Simulation summary

formula & case & method & remark & result \\
\hline
bare Mo(110) surface & reaction Mo(cht)(CO)3 → Mo(cht)(CO)2* + CO* (Mo(cht)(CO)3 = tricarbonyl(cycloheptatriene)molybdenum) at a full inhibitor layer of butylphosphonic acid (bound by BuPO3H2 → PC4H10O3* + ½ H2; 5.9 per nm²), less one molecule per cell,, A = 1.54 nm² per cell & optB88-vdW//r2SCAN+rVV10 & not checked against measurements; from a constrained structure, not a true saddle; the inhibitors move aside, over an unknown barrier; the reference layer relaxed to a lower form & apparent barrier (transition state vs. separated reactants) 7.12 eV; barrier height measured from the adsorbed state 7.87 eV; inhibitor-induced shift in transition-state energy (inhibited minus uninhibited surface, each at its best site) 11.76 eV \\
amorphous SiO$_{2}$ with 4.1 OH/nm² & reaction [C2H2O2]H* + RuO4 → [C2H2O2]ORuO2(OH)* at a full inhibitor layer of acetic acid (bound by AcOH + OH* → C2H3O2* + H2O; 3.4 per nm²), less one molecule per cell,, A = 1.45 nm² per cell & optB88-vdW//r2SCAN+rVV10 & not checked against measurements; one patch of a glass that a learned potential made; the slab has a lower form & apparent barrier (transition state vs. separated reactants) 0.75 eV; barrier height measured from the adsorbed state 1.31 eV; ΔE$_{rxn}$ (separated reactants → adsorbed products) -0.99 eV \\
bare Cu(111) surface & reaction HfCl4 → HfCl3* + Cl* at a full inhibitor layer of benzotriazole (bound by benzotriazole → C6H4N3* + ½ H2; 4.7 per nm²), less one molecule per cell,, A = 1.48 nm² per cell & rev-vdW-DF2//r2SCAN+rVV10 & not checked against measurements; the inhibitors move aside, over an unknown barrier & apparent barrier (transition state vs. separated reactants) 0.15 eV; barrier height measured from the adsorbed state 1.23 eV; inhibitor-induced shift in transition-state energy (inhibited minus uninhibited surface, each at its best site) 0.79 eV; ΔE$_{rxn}$ (separated reactants → adsorbed products) -0.01 eV \\
amorphous HfO$_{2}$ with 6.7 OH/nm² & reaction [C5H9O2]* + HfCp(NMe2)3 → NMe2* + [C5H9O2]Hf(C5H5)(NMe2)2* (HfCp(NMe2)3 = (cyclopentadienyl)tris(dimethylamido)hafnium) at a full inhibitor layer of pivalic acid (bound by tBuCOOH + OH* → C5H9O2* + H2O; 3.3 per nm²), less one molecule per cell,, A = 1.19 nm² per cell & r2SCAN+rVV10 & not checked against measurements; an unconfirmed saddle; one patch of a glass that a learned potential made & apparent barrier (transition state vs. separated reactants) 0.88 eV; barrier height measured from the adsorbed state 1.96 eV \\